Simulation summary

Q: What does MACE-MPA-0 (machine-learned potential) give for Cd₃HgS₃Se (Cm, No. 8)?
A: The isotropic shear modulus μ (Hill approximation) is 14.21 GPa, the Young's modulus E in the Hill approximation is 38.73 GPa, the ν_H is 0.363, the polycrystalline longitudinal sound velocity is 3.497 km s⁻¹, the transverse elastic wave velocity in the polycrystal is 1.623 km s⁻¹ and the elastic-constant Debye temperature T_D is 180.5 K.

Q: What does AM05 give for Nb3Cr3C (Fd-3m) (remark: doubtful: the average over energy may be far from the value at the Fermi level itself, and can even change the other way)?
A: The electronic density of states near the Fermi level (within about 0.4 eV) is 0.832 states/eV per atom.

Task: estimate the PBEsol result for Sn substituting for Si in MgLaPdSi2 (I-4m2) (1 in 10).
Answer: substitution energy E_sub 0.45 eV

Task: estimate the r2SCAN+rVV10 result for the (001) surface of A15 Fe (Pm-3n) (7.2 Å film).
Answer: E_vac − E_F 3.89 eV
Experiment gives Fe (Im-3m) a work function of 4.4 eV ((001) face, approximate value).

Q: What does HSE12s give for the (11-20) surface plane of Ga₄AlN₂P₃ (R3m, No. 160) (slab thickness = 7.2 Å) (remark: doubtful: this k-mesh is coarse for a metal)?
A: The E_vac − E_CBM is 3.92 eV.

Task: estimate the HSE06 result for Sc₂CoAl₄Ge₂ (I4/mmm, No. 139).
Answer: electronic density of states near the Fermi level (within about 0.4 eV) 0.227 states/eV per atom

Q: What does LDA give for a neutral Ge-on-Sc antisite defect (Ge_{Sc}) in ScGe₃ (Cmcm, No. 63) (supercell of 32 atoms)?
A: The electronic density of states near the Fermi level (within about 0.4 eV) is 0.374 states/eV per atom.

Task: estimate the r2SCAN result for the (0 1 0) surface plane of Ru₂PtCuAl₂ (Cmmm, No. 65) (slab thickness = 12.6 Å).
Answer: specific surface energy 2.50 J/m²

Q: What does PBEsol give for the (1 0 0) surface plane of Sr₃Ga₄ (Immm, No. 71) (slab thickness = 8.6 Å)?
A: The electronic density of states near the Fermi level (within about 0.2 eV) is 0.747 states/eV per atom.

Q: What does r2SCAN+D3(BJ) give for a free-standing 2D crystal of MoReS₃Te (Pm, No. 6) (3-layer stack)?
A: The cleaving energy is 0.52 J/m².

Task: estimate the PBEsol result for Ba₄Al₃InSn₄H₄ (P3m1, No. 156).
Answer: m_e* 0.27 m₀

Q: What does LDA give for the (0 1 0) surface plane of InGa₂P₂Sb (Imm2, No. 44) (slab thickness = 10.3 Å) (remark: doubtful: it includes the strain energy of another functional's geometry)?
A: The specific surface energy is 0.74 J/m².

Task: estimate the r2SCAN result for the (1 0 1) surface plane of Y₅Sc₄Rh₄ (I4/m, No. 87) (slab thickness = 7.8 Å).
Answer: specific surface energy 1.06 J/m²

Q: What does HSEsol give for Zr₂CrWTa₄C₈ (P-1, No. 2)?
A: The calculated band gap is 0.00 eV.

Task: estimate the r2SCAN+D3(BJ)-ATM result for the (1 1 0) surface plane of Mg₃Sc₄Rh (P4/mmm, No. 123) (slab thickness = 4.6 Å) (remark: doubtful: it includes the strain energy of another functional's geometry).
Answer: specific surface energy 1.26 J/m²

Q: What does mBEEF give for the (1 0 0) surface plane of NpPd₂Ge₂ (I4/mmm, No. 139) (slab thickness = 4.1 Å)?
A: The calculated band gap is 0.00 eV.

Task: estimate the r2SCAN+rVV10 result for the (11-20) surface plane of CrMoCN (P3m1, No. 156) (slab thickness = 7.0 Å).
Answer: E_vac − E_F 4.18 eV

Q: What does MACE-MPA-0 (machine-learned potential) give for MoRh2Al (P4/mmm) (remark: without LO-TO splitting)?
A: The maximum zone-center phonon frequency (no LO-TO splitting) is 310 cm⁻¹.

Task: estimate the PBEsol result for NbFeP (Pnma, No. 62).
Answer: bulk elastic modulus 271 GPa

Task: estimate the PBEsol result for the (10-10) surface plane of Sc₃Pt₂ (P-3m1, No. 164) (slab thickness = 3.9 Å).
Answer: specific surface energy 1.82 J/m²

Q: What does r2SCAN+rVV10 give for the (0 1 0) surface plane of InGaPAs (Pmm2, No. 25) (slab thickness = 18.3 Å) (remark: doubtful: it includes the strain energy of another functional's geometry)?
A: The specific surface energy is 0.81 J/m².

Q: What does r2SCAN give for Zn on the Nb site (Zn_{Nb}) in WC-type niobium nitride (P-6m2, No. 187) (25% Zn-doped)?
A: The cell length a is 2.961 Å, the unit-cell parameter c is 2.818 Å, the average distance from the dopant site to its 6 nearest neighbors is 2.254 Å and the volumetric strain based on volume per atom is -1.255 %.

Q: What does PET-OMAD-S (machine-learned potential) give for Mg₃IrAu₂ (P4/mmm, No. 123)?
A: The enthalpy of formation is -0.47 eV atom⁻¹.

Q: What does PBEsol give for I on the Cl site (I_{Cl}) in AmOCl (americium oxychloride) (P4/nmm, No. 129) (1 in every 8 substituted)?
A: The cell length a is 3.950 Å, the unit-cell parameter c is 6.937 Å, the average distance from the dopant site to its 13 nearest neighbors is 3.295 Å and the volumetric strain based on volume per atom is 4.054 %.

Q: What does LDA (VWN) give for Ca3Zn4 (Immm)?
A: The electronic density of states near the Fermi level (within about 0.4 eV) is 0.701 states/eV per atom.

Task: estimate the HSE06 result for NaMg₂AlSe₃S (Cm, No. 8).
Answer: m_e* 0.23 m₀

Task: estimate the r2SCAN result for CrRu (Pm-3m, No. 221).
Answer: cell volume per atom 13.4 Å³ per atom

Q: What does PBEsol give for Hf4VC5 (R-3m)?
A: The electronic density of states near the Fermi level (within about 0.4 eV) is 0.273 states/eV per atom.

Task: estimate the r2SCAN+SOC result for Sc₄Rh₃Cu (P4/mmm, No. 123).
Answer: electronic density of states near the Fermi level (within about 0.4 eV) 0.451 states/eV per atom

Task: estimate the HSE06 result for the (1 1 0) surface plane of IrCu (P4/nmm, No. 129) (slab thickness = 7.7 Å).
Answer: E_vac − E_F 5.10 eV

Task: estimate the PBEsol result for the (1 1 0) surface plane of FePt₂Zn (P4/mmm, No. 123) (slab thickness = 7.8 Å).
Answer: mean NN distance 2.582 Å, film thickness measured between the outermost atomic centers 6.280 Å and shortest interatomic contact 2.545 Å

Task: estimate the MS-PBEl result for N on the O site (N_{O}) (next to 2 W) in WTiO₄ (Pmc2₁, No. 26) (1 in every 16 substituted).
Answer: electronic density of states near the Fermi level (within about 0.4 eV) 0.337 states/eV per atom